First-principles data

Compound & Symmetry & System & Functional & Remark & Result \\
\hline
AuYGe(11-20) slab & P6_3mc & 8.8-Å-thick slab & r2SCAN+rVV10 & doubtful: it includes the strain energy of another functional's geometry & surface energy 1.62 J/m2 \\
MoW2Si6 & - & (001)-oriented film, thickness ≈ 10 Å, indexed as {100} in the underlying tetragonal cell, Hf substituted for the outermost W & PBE & - & net magnetic moment 0.05 μB/atom \\
InAgAu3 & P3m1 & - & PBE & - & volume 21.0 Å³/atom \\
Hf6NiSb2 & P31m & In substituting for Sb, 1 in 6 & PET-MAD-S 1.6 (machine-learned potential) & - & substitution energy 1.22 eV \\
SnTiSSe3 & Cm & two-dimensional structure, 2L & LDA & - & cleavage energy 0.27 J/m2 \\
GaAl3N4 & R-3m & (11-20) surface, 7.3 Å film & PBE & - & surface energy 2.71 J/m2 \\
willemite-II silicon nitride & I-43d & Si-site Sb, 1 out of 12 & PBEsol & doubtful: the moment doesn't fit the electron count, so bands are partly filled on this k-mesh & net spin moment of the cell 0.761 μB; largest spin moment on one atom 0.149 μB \\
FeMgF4 & Cmmm & - & PBEsol & - & formation energy -2.65 eV/atom \\